Computed values

monoclinic ScZrCu2As3 (space group No. 11) by r²SCAN => theoretical density 6.40 g/cm³, E_compound − E_competing phases 1 meV atom⁻¹, atomization energy per atom 4.60 eV per atom, DOS at EF 0.14 per eV per atom
monoclinic Ga6Ge2BiAs3(100) slab (space group No. 8) by r²SCAN => surface energy σ 0.5 J m⁻²
rhombohedral InRhS3 (space group No. 160) by optB88-vdW => magnetic moment 0.0 μB/atom
orthorhombic MgBeGa (space group No. 62) by r²SCAN => ΔEf 0.0 eV per atom
monoclinic K8Ba7SnNb8S32 (space group No. 6) by HSEsol => calculated Eg 2.9 eV
orthorhombic Ta2Ru8Ga7Ge (space group No. 38) by r²SCAN => theoretical density 11.27 g/cm³, E_compound − E_competing phases 36 meV atom⁻¹, DOS at EF 0.19 per eV per atom
tetragonal CaTe2O5 (space group No. 133) by r²SCAN => theoretical density 4.49 g/cm³, E_compound − E_competing phases 17 meV atom⁻¹, atomization energy per atom 4.34 eV per atom
orthorhombic AlBN2 (space group No. 33) by r²SCAN => K0 280 GPa